Compound; Symmetry; Theory; Remark; ΔH_mix relative to Sb2SSe2 (R-3m) and As2SSe2 (R-3m) [meV atom⁻¹]
Sb3AsS2Se4; Cm; r2SCAN+rVV10+SOC; doubtful: the cell and its end members may not have kept one structure; 8.706